Formula  System  Functional  Remark  Stable charge across the gap of amorphous InGaZn4O7 [e]
S-decorated O vacancy near the interface of amorphous HfO2 on amorphous InGaZn4O7  within non-crystalline HfO2, 0.2 Å from interface no. 1  DFT-r2SCAN  one site in one model; shallow levels aren't counted; includes a wider rearrangement of the stack  4
Al substituting for Zn, with H added, near the a-Al2O3/a-InGaZn4O7 interface  within non-crystalline InGaZn4O7, 6.7 Å from interface no. 1  HISS  one site in one model; shallow levels aren't counted  2